Calculated properties

[SCAN+rVV10] AlPdZr [P6_3/mmc, no. 194], in the unit cell of ZrNiAl: computed VBM–CBM gap = 0.00 eV
[MS-B86bl] CdCa4Ba [P4/mmm, no. 123], +3% (001) biaxial strain (remark: doubtful): strain energy = 6.427 meV per atom